PET-OMat-S (machine-learned potential) predicts that In$_3$AlNSb$_3$ in No. 25 (+1% (001) biaxial strain) has a volume of 29.0 Å³ per atom.
r2SCAN+D3(BJ)-ATM predicts that rocksalt ZnO (+1% (001) biaxial strain) has an energy relative to the unstrained cell of 1.376 meV/atom and a mean in-plane stress, positive in tension of 2.218 GPa.
PBEsol+D3 gives ordered InP$_{0.75}$As$_{0.25}$ in No. 8 (remark: doubtful: the gap is so narrow that the bands may be inverted) an electron effective mass of 0.03 electron masses.
PBE+D3(BJ) gives InGaTe2 in R3m a density of 5.625 g/cm³, a mean distance to the nearest neighbour of 2.697 Å, a lattice constant a of 4.197 Å, a lattice constant c of 25.54 Å and a mean distance from the Te site to its 3 nearest neighbours of 2.775 Å.
SCAN predicts that ordered W$_{0.75}$Mo$_{0.25}$Se$_2$ in No. 25 has a hole mass (harmonic mean over directions) of 0.907 m_e.
PET-MAD-S 1.6 (machine-learned potential) predicts that InGaO$_3$ in No. 8 (uniaxially strained by +2% along [010], zero transverse strain) has an energy relative to the unstrained cell of 3.883 meV/atom and a uniaxial stress, positive in tension of 5.103 GPa.
DFT (PBE) predicts that MoRe in No. 65 (pressure: 16 GPa) has a density of states within about 0.2 eV of the Fermi level of 0.887 states/eV per atom, a mean Fermi velocity of 7.232 10⁵ m/s and an enthalpy relative to the P3m1 structure of -114.3 meV/atom.
DFT (PBEsol) predicts that MgMnO$_2$ in No. 156 has a volume of 12.6 Å³ per atom.